With scalar-relativistic r2SCAN, we obtain for the strontium–platinum neutral-atom pair in isolation (lowest electronic state found, interaction energy divided by the bare nuclear Coulomb repulsion) (remark: not checked against measurements) a ratio of the interatomic potential to the unscreened nuclear Coulomb repulsion at 0.8 Å of 0.0120, a ratio of the interatomic potential to the unscreened nuclear Coulomb repulsion at 0.9 Å of 0.00818 and a ratio of the interatomic potential to the unscreened nuclear Coulomb repulsion at 1 Å of 0.00555.